Simulation summary

tetragonal LiSr₂RuO₆ in I4/m by PBEsol (remark: doubtful) -> lowest zone-centre optic mode frequency (negative when imaginary) 62.45 cm-1